DFT results

Calculations on rock-salt ZnO with 8.33% Sc substitution and 4.17% compensating cation vacancies (both per cation site) (stress-free, one quasi-random Zn42Sc4O48 cell) with HSE06 on r2SCAN+rVV10 geometries (remark: the same calculation in r2SCAN+rVV10 missed its lab check) yield a relative energy with respect to the wurtzite phase of 161.4 meV per formula unit.